According to PBE, HfNbO4 in P-4m2 (-2.4% uniaxial strain along [110]) has a calculated band gap Eg of 0.00 eV. At the LDA level, trigonal InBN2 in P3m1 shows a calculated band gap Eg of 0.93 eV. According to PBEsol, orthorhombic Na2Si2Se5 in Cmcm ((100)-plane biaxial strain: -2.25%, cell clamped out of plane) has a calculated band gap Eg of 2.28 eV. According to HSE06@PBE, monoclinic ordered Sn0.25Ge0.75Se0.75Te0.25 in Pm has a calculated band gap Eg of 0.73 eV. At the revPBE level, GeSi3O8 in R3m shows a calculated band gap Eg of 4.43 eV. At the SCAN level, W4GaAlC2 in P-6m2 (+1% uniaxial strain along [0001], other dimensions held) shows a calculated band gap Eg of 0.00 eV. At the PW91 level, CdHgZnTe3 in P3m1 shows a calculated band gap Eg of 0.00 eV. At the HSE06@PBE level, monoclinic strontium dialuminate in C2/c shows a calculated band gap Eg of 5.59 eV. In experiments on SrAl4O7 (C2/c), the optical gap is 5.11 eV (powder, doped with 15% Dy3+, combustion synthesis, UV absorption). At the RPBE level, 3C-silicon carbide in F-43m (uniaxial strain ∥ [001]: -2.4%) shows a calculated band gap Eg of 1.07 eV. Measurements on unstrained SiC (3C, F-43m) find a band gap of 2.23 eV. According to PBEsol, zinc-blende cadmium telluride has a calculated band gap Eg of 0.65 eV. As measured, CdTe (F-43m) has a band gap of 1.45 eV (298 K). According to PBEsol, ZnGa2SiO6 in P4/mmm has a calculated band gap Eg of 0.00 eV. At the GW (G₀W₀@PBEsol) level, tetragonal ordered MgS0.5Se0.5 in P-4m2 (+1.2% (001) biaxial strain) shows a calculated band gap Eg of 4.19 eV. According to PBEsol+D3, orthorhombic silica in C2221 has a calculated band gap Eg of 5.72 eV. In experiments on SiO2 (quartz, P3121), the band gap is 9.0 eV (approximate). At the r2SCAN+rVV10 level, trigonal Pd4SnTe5Se5 in P3m1 (uniaxial ε_[1-100] = -2.25%, ε⊥ = 0) shows a calculated band gap Eg of 0.00 eV. According to r²SCAN, tetragonal ordered Ba0.5Ca0.5TiO3 in P4/mmm has a calculated band gap Eg of 2.18 eV. According to HSE06@PBE, tetragonal mercurous fluoride in I4/mmm has a calculated band gap Eg of 1.61 eV. At the rev-vdW-DF2 level, W2C in Pbcn (-2.4% biaxial strain in the (001) plane, other dimensions held) shows a calculated band gap Eg of 0.00 eV. When unstrained W2C (orthorhombic, Pbcn) is measured, the band gap is 0 eV (metallic, no gap). At the PBEsol level, tetragonal Zr2LaKO6 in I-42m shows a calculated band gap Eg of 3.72 eV. According to HSE03, hexagonal Mg4As2Se in P-6m2 has a calculated band gap Eg of 1.12 eV. According to PBE+D3(BJ), BaSr2MgGe2O8 in P-3m1 (-1.5% biaxial strain in the (0001) plane) has a calculated band gap Eg of 3.73 eV. At the GW (G₀W₀@PBE) level, α-tin monosulfide in Pnma shows a calculated band gap Eg of 1.26 eV. Experimentally, it has a band gap of 1.09 eV (Pnma). At the LDA level, trigonal Al2S2Se in P-3m1 shows a calculated band gap Eg of 0.28 eV. At the PBEsol level, monoclinic ordered In0.4Ga0.2Al0.4Sb in Cm shows a calculated band gap Eg of 0.34 eV. At the AM05+U level, orthorhombic Ti2N2O in Cmc21 shows a calculated band gap Eg of 2.28 eV.